Calculated properties

orthorhombic GaAlPSb in Pmm2; PBEsol; a 4.091 Å; unit cell dimension b 4.096 Å; lattice constant c 5.806 Å; ρ 4.257 g/cm3; mean nearest-neighbour (NN) spacing 2.462 Å; minimum first-shell coordination distance d_min of Sb 2.596 Å